Calculated properties

1. metal–ferroelectric–metal stack (P4mm PbZr0.5Ti0.5O3 (001) film, TiN (001) electrodes, short-circuited), 16 cation planes thick, ending in (Zr,Ti)O2 below and PbO above, ordered alloy, rock-salt TiN strained to fit the film, abrupt single-domain model, polarized away from the top interface: r2SCAN+rVV10 (remark: not checked against measurements; the electrode is strained by up to 5.5%) out-of-plane strain ε33 at the film's midplane (reference: bulk at the same in-plane lattice) -0.3 %
2. CoAl(001)/PbTiO3(001)/CoAl(001) capacitor (P4mm film, Co-terminated electrodes) under short-circuit boundary conditions, film 16 cation planes thick, bottom/top terminal layers TiO2/PbO, CsCl-type CoAl electrodes adopting the film's in-plane lattice parameter, abrupt, single-domain, polarization directed toward the upper interface: r2SCAN+rVV10 (remark: not checked against measurements) out-of-plane strain ε33 at the film's midplane (reference: bulk at the same in-plane lattice) -2.1 %, average out-of-plane polar cation–anion displacement in the bulk 0.41 Å
3. a shorted capacitor of tetragonal (P4mm) PbTiO3 (001) on SrO-ended SrRuO3(001) and under Pt(001), 17 cation planes thick, ending in TiO2, cubic perovskite SrRuO3 and fcc Pt strained to fit the film, abrupt single-domain model, polarized away from the top interface, reached by spontaneous reversal from the opposite polarity: r2SCAN+rVV10 (remark: not checked against measurements) out-of-plane strain ε33 at the film's midplane (reference: bulk at the same in-plane lattice) -2.2 %, average out-of-plane polar cation–anion displacement in the bulk 0.41 Å